Calculated properties

tetragonal Sc2Ti2GeSi [P4mm], neutral vacant Sc site, Wyckoff 1a, (x, y, z) = (0, 0, 0), Sc-rich chemical potentials by r2SCAN meta-GGA (remark: ends as Ti on Sc's site beside a vacancy of Ti) -> formation energy E_f 2.90 eV
tetragonal Mg2Pd9Au [P4/mmm] by r2SCAN meta-GGA -> electric field gradient (EFG) Vzz at gold nuclei 0.81 ×10²¹ V/m², quadrupole asymmetry parameter for gold 0.00, magnitude of e²qQ/h at the Au site 10.7 MHz, highest ν_NQR(Au) 5.33 MHz
orthorhombic MgScCrS4 [Imma] by r2SCAN + spin-orbit coupling -> orbital contribution to the Cr magnetic moment with spins oriented along the a axis -0.016 μB, μ_orb of Cr (spins ∥ b) -0.017 μB
orthorhombic TaFeRhPt [Pmmm] by r2SCAN meta-GGA -> electric field gradient (EFG) Vzz at tantalum nuclei 1.39 ×10²¹ V/m², quadrupole asymmetry parameter for tantalum 0.40, magnitude of e²qQ/h at the Ta site 107 MHz, highest ν_NQR(Ta) 22.5 MHz
monoclinic Ca4DyO(BO3)3 [Cm], calculated at 300 K by r2SCAN meta-GGA -> percentage contribution of four-phonon processes to the scattering of heat-carrying phonons 23, Wigner coherence term as a percentage of total κL 31
monoclinic Mg3AgAu [C2/m] by r2SCAN meta-GGA -> electric field gradient (EFG) Vzz at gold nuclei 2.13 ×10²¹ V/m², quadrupole asymmetry parameter for gold 0.41, magnitude of e²qQ/h at the Au site 28.2 MHz, highest ν_NQR(Au) 14.5 MHz
Bi12GeO20 (110) on a cubic HfO2 (110) substrate by r2SCAN+rVV10 with HSE06 band edges (remark: this method missed its lab check) -> conduction band offset Ec(film) − Ec(substrate) -1.53 eV
rhombohedral HgCd2O3 [R-3m], Cd self-interstitial, μi fixed by the host's decomposition phases by r2SCAN with HSE06 band edges (remark: further charges may be stable) -> defect formation enthalpy with the Fermi energy at midgap 2.31 eV
monoclinic Cs2RbNp2O7 [P21] by r2SCAN meta-GGA -> average volume per atom 18.7 A^3/atom
tetragonal ZnIn2SnP4 [I-42m], Sb atom occupying a Sn lattice site by HSE06 hybrid DFT -> transition level ε(0/+) measured from the VBM 1.29 eV, transition level ε(0/+) measured down from the CBM 0.17 eV
amorphous Sb26Ge5Te69 by r2SCAN with HSE06's shift (remark: a learned potential made the glass; this method failed a lab check: Tauc gap, between like materials) -> theoretical optical band gap Eg from the Tauc plot 0.582 eV
trigonal SrPtWO6 [P312] by r2SCAN meta-GGA -> rms atomic displacement of strontium per Cartesian direction at 298 K 0.092 angstrom, rms atomic displacement of platinum per Cartesian direction at 298 K 0.068 angstrom, rms atomic displacement of tungsten per Cartesian direction at 298 K 0.073 angstrom, rms atomic displacement of oxygen per Cartesian direction at 298 K 0.094 angstrom